At the r²SCAN+SOC level, the (10-10) surface of Sc3Rh2In3 in P-62m (19.2 Å film) shows a work function of 3.48 eV.
According to HSEsol, a (0 0 1)-oriented surface of epsilon-Cu3Sn in Pmmn, No. 59 (9.6 Å film) (remark: doubtful) has a work function of 4.46 eV.
At the HISS level, a (10-10)-oriented surface of Zr6AlAs2 in P-62m, No. 189 (12.7 Å film) shows a work function of 3.29 eV.
At the r²SCAN level, a film, in (100) orientation, of BaGa3Al (about 11 Å thick, with Sn for the outermost Al) shows a work function of 3.70 eV.
At the BLYP level, a (11-20)-oriented surface of Ni2AgCuIn2 in P3m1, No. 156 (8.7 Å film) shows a work function of 4.07 eV.
At the r²SCAN level, a (0 1 0)-oriented surface of Pd3Sb2 in Ibam, No. 72 (16.3 Å film) shows a work function of 4.61 eV.
According to r²SCAN+SOC, a (1 1 0)-oriented surface of LaScZn2 in P4/mmm, No. 123 (4.9 Å film) has a work function of 3.21 eV.
At the HISS level, a (1 0 0)-oriented surface of LaPtGe3 in P2/m, No. 10 (4.2 Å film) shows a work function of 3.75 eV.
According to LDA, a (1 1 0)-oriented surface of NaCl-type neptunium monoselenide (12.1 Å film) has a work function of 3.20 eV.
At the PBEsol level, the (100) surface of Ta2Ni3 in P4/nmm (6.3 Å film) shows a work function of 4.31 eV.
At the PBEsol level, a (0 0 1)-oriented surface of Sc2SiSe in Cmcm, No. 63 (7.4 Å film) shows a work function of 3.57 eV.
According to PBEsol, a (11-20)-oriented surface of HfNbCSn in P-3m1, No. 164 (6.5 Å film) has a work function of 3.76 eV.
At the r²SCAN+rVV10 level, a two-dimensional crystal of Ni5AsTe2 in I4/mmm, No. 139 (1 layer) shows a work function of 4.27 eV.
According to rMS-RPBEl, the (11-20) surface of Ti4AuC2As in P-6m2 (7.7 Å film) has a work function of 3.66 eV.
According to r²SCAN, a (1 0 0)-oriented surface of Ni5Ga2Sb in I4/mmm, No. 139 (5.6 Å film) has a work function of 4.64 eV.
According to HISS+SOC, a film, in (010) orientation, of Ca2PdAu (about 9 Å thick (on the ordered crystal's own axes), with Cu for the outermost Au) has a work function of 2.91 eV.
According to r²SCAN, a (1 1 0)-oriented surface of CaAuInGa in C2/m, No. 12 (8.2 Å film) has a work function of 3.04 eV.
At the PBEsol level, a (11-20)-oriented surface of PtNiAgAl3 in P3m1, No. 156 (4.3 Å film) shows a work function of 4.57 eV.
At the r²SCAN level, a (1 0 0)-oriented surface of Zr3InC in C2/m, No. 12 (9.7 Å film) shows a work function of 3.68 eV.
According to optPBE-vdW, a (1 1 0)-oriented surface of Ag4CuIn in P4/mmm, No. 123 (4.2 Å film) has a work function of 4.54 eV.
At the r²SCAN+SOC level, a (0 1 0)-oriented surface of Y6SiTe3S2 in C2/m, No. 12 (12.2 Å film) shows a work function of 2.70 eV.
At the vdW-DF level, a (001) film of CoNi (about 8 Å thick ({10-11} on the underlying hexagonal axes), with Ir for the outermost Co) shows a work function of 5.28 eV.
At the r²SCAN+D3(BJ)+SOC level, a (11-20)-oriented surface of YPt2Al in R-3m, No. 166 (8.7 Å film) shows a work function of 4.30 eV.
According to PBEsol, a (10-10)-oriented surface of Y2Zn6Ge3 in P-62m, No. 189 (6.5 Å film) has a work function of 3.72 eV.
According to HSE06, a film, in (100) orientation, of Ta2WTiC4 (about 9 Å thick, with Zr for the outermost Ti) has a work function of 3.32 eV.
At the r²SCAN level, a (11-20)-oriented surface of CaRhSb2 in R3m, No. 160 (4.3 Å film) shows a work function of 3.96 eV.
At the v2-sregTM level, the (001) surface of La3Au2Si4 in C2/m (8.3 Å film) shows a work function of 3.93 eV.
According to HISS, a (1 0 0)-oriented surface of LaRuFeP2 in I-4m2, No. 119 (5.9 Å film) has a work function of 4.29 eV.
According to HISS, a (11-20)-oriented surface of YScAu2Ga2 in P-3m1, No. 164 (4.4 Å film) has a work function of 4.04 eV.
According to LDA, the (100) surface of HfRuNiSi2 in I-4m2 (7.6 Å film) has a work function of 4.81 eV.
According to rVV10, a (1 0 0)-oriented surface of Sc2SnO2 in I4/mmm, No. 139 (5.3 Å film) has a work function of 3.76 eV.
According to r²SCAN, a two-dimensional crystal of MoReS3Te in Pm, No. 6 (5 layers) (remark: doubtful) has a work function of 3.88 eV.